Computed values

| Crystal | Symmetry | System | Theory | Remark | Total spin moment ms of the cell [μB] | Maximum spin magnetic moment on a single atom [μB] |
|---|---|---|---|---|---|---|
| magnesium zinc oxide Mg3ZnO4 | Pm-3m | N_O defect (next to 6 Mg), 1/16 substitution | PBE | doubtful: the moment doesn't fit the electron count, so bands are partly filled on this k-mesh | 0.889 | 0.175 |
| Sn4S5Se2Te | Cm | As substituting for Se, 1 in 4 | LDA | doubtful | 0.136 | 0.049 |
| TiSn2Se6 | P-3m1 | Sb substituting for Sn, 1 in 8 | optB88-vdW | doubtful: the moment doesn't fit the electron count, so bands are partly filled on this k-mesh | 0.549 | 0.064 |
| bismuth iron aluminum oxide Bi2FeAlO6 | R3 | Cd_Bi defect (site 2 of 2), 1/6 substitution | PBE+U | - | 14 | 3.849 |